formula; system; theory; remark; removal energy (at the easiest site found, with any ligands taken from the surface) [eV]
initially bare α-quartz SiO2(0001), closed by siloxane bridges, after adsorbing 4.9 HF per nm²; removal of one surface atom as SiF4(g), 1.44 nm² cell; HSE06//r2SCAN+rVV10; "not checked against measurements; a rebuilt layer, which a real surface needn't reach; an upper bound"; 6.88
β-Si₃N₄(10-10) (clean starting surface, Cl(ads) surface density 6.0 nm⁻²); removal of one surface atom as SiCl4(g), surface area of 1.32 nm² per cell; HSE06//r2SCAN+rVV10; "not checked against measurements; a rebuilt layer, which a real surface needn't reach; an upper bound"; 5.50
Cl-covered Mo(100) at a coverage of 7.6 Cl atoms/nm², starting from the clean surface; removal of one surface atom as MoCl5(g), surface area of 0.79 nm² per cell; rev-vdW-DF2//r2SCAN+rVV10; "not checked against measurements; an upper bound; r2SCAN+rVV10's magnetism here may be an artefact"; 10.46
Si(100)-(2×1), with one H on each dimer atom, after replacing 6.8 H per nm² by I; removal of one surface atom as SiI(g), 1.18 nm² cell; HSE06//r2SCAN+rVV10; "not checked against measurements; an upper bound"; 5.12
RuAl(110) surface carrying 12.0 adsorbed nitrogen atoms per nm², with no adsorbates beforehand; removal of one surface atom as Ru(g), surface area of 1.00 nm² per cell; rev-vdW-DF2//r2SCAN+rVV10; "not checked against measurements; a rebuilt layer, which a real surface needn't reach; an upper bound; r2SCAN+rVV10's magnetism here may be an artefact"; 7.70
TiN(111), with a full layer of O in the places of the next N, after adsorbing 19.4 Cl per nm²; removal of one surface atom as TiCl3(g), surface area of 0.93 nm² per cell; rev-vdW-DF2//r2SCAN+rVV10; "not checked against measurements; a rebuilt layer, which a real surface needn't reach; an upper bound"; 3.69
hydroxylated (010) face of beta-Ga₂O₃, originally bearing 5.8 terminal and 5.8 bridging OH per square nanometer, of which 8.7 per square nanometer are replaced by fluorine; removal of one surface atom as GaF3(g), surface area of 1.37 nm² per cell; rev-vdW-DF2//r2SCAN+rVV10; "not checked against measurements; a rebuilt layer, which a real surface needn't reach; an upper bound"; 4.31
fluorinated α-Al₂O₃(0001) (15.3 bridging F/nm²) after adsorption of 2.9 HF/nm²; removal of one surface atom as AlF3(g), surface area of 1.37 nm² per cell; r2SCAN+rVV10; "not checked against measurements; a rebuilt layer, which a real surface needn't reach; an upper bound"; 3.69